With r2SCAN+rVV10, we obtain for 4H-SmScO$_3$ (fully relaxed, space group P31c) (remark: not checked against measurements; the 4H hexagonal cell's phonons weren't tested) an avg. bond distance for Sm of 2.362 Å, an effective number of nearest neighbors around Sm of 5.8, an avg. bond distance for Sc of 2.101 Å and an effective number of nearest neighbors around Sc of 5.8.